Computed values

hydroxylated α-Al2O3(0001) surface with 15.3 bridging OH groups per nm², F atom (bonded to Si; accepting an H bond from O; one of 2 alike) of intact adsorbed SiF2, at a coverage of 0.73/nm² by HSE06 ΔSCF on r2SCAN+rVV10 geometries (remark: its lab check passed, but had no case like this) → core-level F 1s binding energy (from the vacuum level of the adsorbate-free surface, calibrated to one measured line) 689.84 eV